Computed values

The (100) surface of BaNiF4 [Cmc21] (ending in BaNiF4 over BaNiF4) was studied in r²SCAN+U, where its onset of empty surface states below the bulk CB edge equals 0.61 eV and its azimuthally averaged tensile surface stress equals 0.9 N/m. Within r²SCAN, a self-trapped hole (STH) in tetragonal NdSF [P4/nmm, No. 129] is found to have a polaron binding energy of 0.08 eV, an energy level above the valence band maximum of 0.63 eV and an energy cost of the lattice distortion of 0.55 eV. Within HSE, trigonal Na₂ZrO₆H₆ [P3̄, No. 147] is found to have a calculated Eg (monolayer) of 5.82 eV. Within r²SCAN, the (100) surface of CaSc2S4 [Pnma] (ending in Ca over S) is found to have a surface energy per unit area of 0.61 J/m².